Formula; Space group; System; Functional; Remark; Result
orthorhombic ThNpO2Se2; Imma, #74; -; r²SCAN; doubtful: it includes the strain energy of another functional's geometry; ΔHf -3.00 eV atom⁻¹
orthorhombic ErCoSi2(001) slab; Cmcm, #63; 3.9 Å thin film; PBEsol+SOC; -; magnetic moment per atom 0.58 μB/atom
Sr2MgPt2Sn3; Cm; -; r²SCAN+SOC; -; theoretical energy gap 0.00 eV
rhombohedral Cs3Al2GaBi3H3; R3, #146; -; r²SCAN; doubtful; directionally averaged hole effective mass (harmonic mean) 0.095 m₀
CuHg2BS4; I-4; (100) surface, 8.2 Å film; HSE06; doubtful: a missing or small moment may come from starting with too little spin, or none; WF 5.53 eV
Hf2Pt3Se5Te5; Cm; As substituting for Se (site 1 of 5), 1 in 10; rVV10; doubtful: it relaxed to a cell whose proportions differ from the given one's by over 8%; N(E) within ~0.4 eV of EF 0.245 states/eV per atom
monoclinic TiMoS2Se2; Pm, #6; iodine atom occupying a sulfur lattice site (site 3 of 4), doped with 25% iodine; LDA; -; N(E) within ~0.4 eV of EF 0.592 states/eV per atom
tetragonal Cs2CaCl2I2; I4/mmm, #139; tellurium atom occupying an iodine lattice site, 1/10 substitution; r²SCAN+D3(BJ); -; substitution energy E_sub 2.88 eV
Ga2BN2As; Imm2; -; SevenNet-0 (machine-learned potential); -; "arithmetic mean of the Voigt and Reuss shear moduli 23.02 GPa; E_VRH 64.33 GPa; Poisson's ratio (Hill) 0.397; longitudinal wave velocity of the polycrystalline aggregate 4.954 km s⁻¹; isotropic aggregate VS 2.047 km s⁻¹; Debye temperature from elastic constants 295.1 K"
orthorhombic HfTa5W6; Immm, #71; -; LDA; doubtful: it includes the strain energy of another functional's geometry; ΔHf -0.05 eV atom⁻¹
monoclinic Ru4Ge3Si3; C2, #5; neutral silicon vacancy (8-fold site), 40-atom supercell; r²SCAN; -; "average nearest-neighbor outward relaxation at the defect site 0.061 Å; maximum displacement of a host atom from its unrelaxed position 0.702 Å"
orthorhombic CdHg2S2Se; Cmc21, #36; phosphorus atom occupying a sulfur lattice site, 1/12 substitution; r²SCAN; -; substitution energy E_sub 1.70 eV
Pt2NiCu3; -; slab model of the (001) surface, ~11 Å thick, indexed on the ordered crystal's axes, outermost Cu replaced by Co; GGA-PBEsol; -; "average nearest-neighbor distance ⟨dNN⟩ 2.519 Å; out-of-plane distance between the outermost atoms 9.045 Å; nearest-neighbour separation between a substitutional atom and the host film 2.473 Å"
hexagonal Ag2In; P-62m, #189; cadmium atom occupying an indium lattice site (site 1 of 2), doped with 16.7% cadmium; OFR2; doubtful: the k-mesh, or the interpolation on it, may be too coarse; N(E) within ~0.4 eV of EF 0.235 states/eV per atom
α-quartz GeO2; P3121; (10-11) surface, 6.9 Å film; HISS; doubtful: it includes the strain energy of another functional's geometry; surface energy 1.42 J/m²
trigonal SrMgAg2Ga2(11-20) slab; P-3m1, #164; 9.0 Å thin film; GGA-PBEsol; -; WF 3.73 eV
orthorhombic WIrCo2; Cmcm, #63; -; optB88-vdW; -; theoretical energy gap 0.00 eV
Ta2W4GaB7; C2; -; PET-OMAD-S (machine-learned potential); -; "arithmetic mean of the Voigt and Reuss shear moduli 147.6 GPa; E_VRH 375.5 GPa; maximum zone-centre phonon frequency ω_max of the modelled cell 735.8 cm⁻¹; Poisson's ratio (Hill) 0.273; longitudinal wave velocity of the polycrystalline aggregate 5.805 km s⁻¹; isotropic aggregate VS 3.246 km s⁻¹"
cubic NiBi2; Pa-3, #205; -; HSE06; -; N(E) within ~0.4 eV of EF 0.370 states/eV per atom
hexagonal Mg3PdAl3Sn2; P-62m, #189; -; vdW-DF3-opt2; -; volume 20.1 Å³ per atom
tetragonal VGa3(100) slab; I4/mmm, #139; 5.5 Å thin film; HSE06; doubtful: the cell may not be fully relaxed; magnetic moment per atom 0.51 μB/atom
cubic RuIr3; Pm-3m, #221; neutral ruthenium vacancy, 32-atom supercell; HISS; -; N(E) within ~0.4 eV of EF 0.616 states/eV per atom
orthorhombic CrGa2Sb2(010) slab; Ibam, #72; 5.8 Å thin film; GGA-PBEsol; -; "N(E) within ~0.2 eV of EF 0.199 states/eV per atom; max. atomic spin moment ms 1.970 Bohr magnetons"
orthorhombic Zr2ZnAl; Amm2, #38; -; GGA-PBEsol; -; volume 18.8 Å³ per atom
monoclinic Pd7CuAu; Cm, #8; -; r²SCAN; -; volume 14.9 Å³ per atom
tetragonal Sc9ZrAl2; P4/mmm, #123; germanium atom occupying an aluminum lattice site, 1/4 substitution; GGA-PBEsol; -; N(E) within ~0.4 eV of EF 1.305 states/eV per atom
tetragonal V2Mn3Al; P4/mmm, #123; -; PBEsol+DMFT; -; "maximum PM-phase persistent d-shell moment 1.077 Bohr magnetons; largest instantaneous d-shell magnetic moment 2.287 Bohr magnetons; mass enhancement m*/m 2.057"
NbSe2I2; -; neutral selenium vacancy (site 1 of 2) in a sheet, supercell size: 30 atoms, reference: pure elements; vdW-DF-cx; doubtful: it includes the strain energy of another functional's geometry; formation energy E_f 0.57 eV
orthorhombic GaAl3P4; Pmm2, #25; (100) biaxial strain ε = -0.75% (a {110} plane of the underlying cubic structure); r²SCAN; -; "theoretical widest DOS gap near the Fermi level EF 1.816 eV; theoretical energy separation between the highest filled and lowest empty states 1.816 eV"
monoclinic SnSi5Ge6; P2, #3; neutral tin-on-germanium antisite (next to 4 Si), 24-atom supercell; TASK; -; "theoretical widest DOS gap near the Fermi level EF 0.852 eV; theoretical energy separation between the highest filled and lowest empty states 0.852 eV"
orthorhombic BaPdZn2(001) slab; Cmcm, #63; 15.1 Å thin film; HSE06; -; N(E) within ~0.2 eV of EF 0.445 states/eV per atom
tetragonal Ni4ZrTi3; I4/mmm, #139; -; GGA-PBEsol; -; "N(E) within ~0.4 eV of EF 1.197 states/eV per atom; degree of spin polarisation around EF -0.51 %; max. atomic spin moment ms 0.272 Bohr magnetons"